Computed values

[r²SCAN+rVV10] Pb2SbBr (space group R-3m, No. 166): electrons per atom (filled shells, Pb 6s) = 1.9, band centre from the Fermi level (filled shells, Pb 6s) = -8.60 eV, electrons per atom (filled shells, Pb 6p) = 1.8, electrons per atom (filled shells, Sb 5s) = 1.6, band centre from the Fermi level (filled shells, Sb 5s) = -9.49 eV, electrons per atom (filled shells, Sb 5p) = 3.6